crystal; symmetry; functional; formation energy [eV/atom]
Ba1 Ge1 Hg1 Sr1; No. 129; r²SCAN; -0.65
Co2 Ga1 Ge2 Ni1; No. 65; GGA-PBEsol; -0.35